Computed values

At the r2SCAN level, NbPtAl (P-62m) shows a calculated band gap of 0.00 eV. According to HSE06, BeSnPSb (Cc) (on the lattice of BeSnPAs) has a calculated band gap of 0.34 eV.